First-principles data

Calculations on CH₄* → CH₃* + H* on Si-terminated CoSi₂(111) with 5.4 CH₃ nm⁻² preadsorbed (slab area 1.12 × 10⁻¹⁴ cm² per cell) with r2SCAN+rVV10//rev-vdW-DF2 (remark: the same calculation in rev-vdW-DF2 missed its lab check on clean surfaces' barriers; the surface itself rearranges; the layer rearranges into a lower form than its reference) yield an activation barrier for the back reaction starting from separately adsorbed products of 1.86 eV.
With transition-state theory with Eckart tunneling on PBE0-D3(BJ)//ωB97X-D3(BJ), we obtain for the homogeneous gas reaction in which YCl₃ and SiH₂Cl₂ swap ligands to yield YHCl₂ and SiHCl₃ (remark: not checked against measurements; in ωB97M-V at 300 °C it's limited by the products' separation, so only an upper bound) a log10 rate constant (cm3 molecule-1 s-1, 100 °C, high-P limit) of -28.4, a log10 rate constant (cm3 molecule-1 s-1, 200 °C, high-P limit) of -24.2, a log10 rate constant (cm3 molecule-1 s-1, 300 °C, high-P limit) of -21.5 and a log10 rate constant (cm3 molecule-1 s-1, 400 °C, high-P limit) of -19.5.
With ωB97M-V/C-PCM//B3LYP-D4, we obtain for the reaction of HF with Ge(SiH₃)(OH)₂–SiH₃ (model compound for SiGe) that cleaves the Ge–Si linkage in aqueous solution (no-adduct direct mechanism, +1 explicit H2O, 1 M etchant) (remark: this method missed its lab check) a Gibbs free energy of the reactant complex relative to the separated reactants at 25 °C of 18.3 kJ/mol, a transition-state free energy relative to infinitely separated reactants at 25 °C (Ge–F bond forms as Ge–Si bond breaks, with H transfer) of 194.1 kJ/mol and a product-complex free energy at 25 °C, referenced to the free reactants of -25.8 kJ/mol.
Calculations on O on N's site next to O on N's site in wurtzite AlN [P63mc] (charge -1, spin 1/2, about C1 symmetry, nucleus: Al with 4 N at 1.85 to 1.90 Å, 5.32 Å from the atom with the most spin) with r2SCAN on HSE06 geometries (remark: this charge is never the stable one) yield an e²qQ/h of ²⁷Al of -3.07 MHz and a site spin magnetisation (Voronoi-cell integration) of 0.009 electrons.
With ωB97X-D3(BJ), we obtain for the ligand-exchange reaction SiH₃N(CH₃)₂(g) + In(CH₃)₃(g) → SiH₂(CH₃)(N(CH₃)₂)(g) + InH(CH₃)₂(g) a d(Si–C) of the new bond in the first product of 1.87 Å, a first-product Mayer bond order for the newly created Si–C bond of 1.10, a Si Hirshfeld charge (first product) of 0.36 e, a distance between the newly bonded In and H atoms in the second product of 1.74 Å, a MBO of the newly formed In–H bond in product 2 of 0.93 and a Hirshfeld charge at the In center of the second product of 0.55 e.
With PBEsol ΔSCF on r2SCAN+rVV10 geometries, we obtain for a surface Hf atom (bonded to 6 O, and to N of the adsorbate; 0.9 Å below the adsorbate-free surface's top heavy atom; one of 3 alike) beside the adsorbed product of the step Ta(NMe2)5 → Ta(NMe2)4* + NMe2* on bare (-111) surface of monoclinic HfO₂ (adsorption density 0.76 nm⁻²) (remark: its lab check passed, but had no case like this; the product may have lower forms; less sure for a transition metal in a compound) a XPS chemical shift of Hf 4f7/2 from the substrate component of -0.03 eV.
With DFT-r2SCAN, we obtain for the complex formed by a substitutional Ti impurity at the Hf site and a substitutional Mg impurity at the Hf site in HfZrO₄ (HZO) [Pc] (polar orthorhombic phase, alternating Hf/Zr (001) layers, charge state -2) (remark: such values missed their lab check, which had only other elements) an initial-state Zr 3d core-level binding energy shift relative to the pristine crystal for an atom 3.3 Å from the defect center of -0.45 eV.
With DFT-r2SCAN, we obtain for the complex formed by an In vacancy and a substitutional Sn impurity at the Ga site in InGaZnO₄ (IGZO) [P2/m] (ordered-cation cell, In site, coordination number 6 (O), d_avg = 2.19 Å, M = 1 μB (q = -1), M = 0 μB (q = -2)) (remark: the same atoms are lower as another defect; such barriers missed their lab check, and real ones can be far lower) a ΔE_b for electron capture, q = -1 (classical, from potential energy curves along the configuration coordinate) of 0.42 eV, a Marcus barrier height for electron trapping at the defect with charge -1 of 0.61 eV and a nonradiative hole capture barrier in the Marcus approximation, charge state -2 before capture of 0.00 eV.